First-principles data

| Compound | System | Method | As-Cl distance (center to ligand) [Å] | As-N distance [Å] | Cl-As-Cl angle [degrees] | Cl-As-N angle [degrees] |
|---|---|---|---|---|---|---|
| gaseous AsCl2(NiPr2) | name: dichloro(diisopropylamino)arsine | ωB97X-D3(BJ) | 2.198 | 1.781 | 95 | 100 |